First-principles data

crystal	case	functional	remark	result
aqueous cleavage of the Zn-O bond of Zn(OH)(H2O)2-OZn(OH)(H2O)2 (a cluster model of an oxide of In, Ga, Zn or Sn, such as IGZO or ITO) by H2O2 (keeping its O-O bond)	3 additional explicit H₂O, etchant at 1 mol L⁻¹, path starting with binding of the new group at the metal center	PBE0-D3(BJ)/SMD//B3LYP-D4	this method missed its lab check; includes the metal's uptake of water; the metal may hold too few waters; forms with a further bridge, which can be much lower, were left out	relative free energy of the pre-cleavage intermediate carrying a new non-aqua ligand on the metal (25 °C, sum of isolated reactants set to zero) -2.8 kJ mol⁻¹; Gibbs energy ΔG of the post-reactive complex relative to the reactants at infinite separation (25 °C) 11.1 kJ mol⁻¹
Ga–P bond oxidation in Ga(OH)2(H2O)-PH2 (GaP model cluster) by aqueous HO2⁻	stepwise oxidation mechanism, 3 additional explicit waters, etchant concentration 1 mol/L	ωB97M-V/C-PCM//B3LYP-D4	this method missed its lab check; includes the metal's uptake of water; the metal may hold too few waters	Gibbs energy of the intermediate relative to the separated reactants (with the bond whole and no new group other than water on the metal after the oxidant has split, 25 °C) -385.7 kJ/mol; free energy of the second transition state (Ga–P bond breaking and 2 hydrogen transfers) with respect to the isolated reactants at 25 °C -342.4 kJ mol⁻¹
cleavage of the Si–Si bond in the Si cluster model SiH2(SiH3)-SiH3 by aqueous F⁻	no additional explicit waters, 1 M etchant, associative pathway	LC-ωPBE-D3(BJ)/SMD//B3LYP-D4	this method missed its lab check; with so few waters the separated reactants lie too high, so the etchant seems too reactive	G_rel of the intermediate (adduct, 25 °C, separated reactants as reference) -12.0 kJ mol⁻¹; Gibbs energy ΔG of the post-reactive complex relative to the reactants at infinite separation (25 °C) 43.3 kJ mol⁻¹